## Y4Sn2N (I4/mmm, no. 139)
r2SCAN+SOC results
E_f: -1.17 eV per atom

## Sn3Si2Ge2C3 (Cm)
MACE-MPA-0 (machine-learned potential) results
bulk elastic modulus: 82 GPa

## Ga6P2AsSb3 (P3m1, no. 156), uniaxial strain ε = +3.6% along [0001]
r2SCAN results
lowest zone-center optical phonon frequency (negative if imaginary): 34.88 1/cm

## RbCuZnSe2 (Cmme, no. 67)
HLE17 results
remark: doubtful
hole eff. mass (directional harmonic avg.): 1.329 m₀

## Mn3N (P6322, no. 182)
PBEsol results
remark: not the ground state
V/N: 9.4 Å^3/atom

## GdCuO2 (R-3m, no. 166)
r2SCAN results
V/N: 16.0 Å^3/atom

## CaHgF4 (P4/mmm, no. 123), 1/1 SL
PBEsol results
isotropic shear modulus μ (Hill approximation): 27.29 GPa
polycrystalline Young's modulus (Hill): 74.68 GPa
VRH Poisson's ratio: 0.368
polycrystalline longitudinal sound velocity: 4.543 km/s
isotropic aggregate VS: 2.075 km/s
θD from the mean sound velocity: 290.1 K

## Li4NiZn3 (P4/mmm, no. 123), cell parameters taken from Mg4NiZn3
r2SCAN+rVV10 results
near-Fermi-level density of states (DOS, window half-width ≈ 0.2 eV): 0.426 states/eV per atom

## GaAl2BN4 (I-4), at 8 GPa
M05 results
computed minimum direct energy gap: 5.192 eV

## Zn6SSeTe4 (P3m1, no. 156)
PBEsol results
V/N: 25.5 Å^3/atom

## Mo3Se2Te4 (P3m1)
rVV10 results
remark: without LO-TO splitting
highest-frequency Γ mode without LO–TO splitting: 312 1/cm

## MgZrZn (P4/nmm)
LDA results
V/N: 18.4 Å^3/atom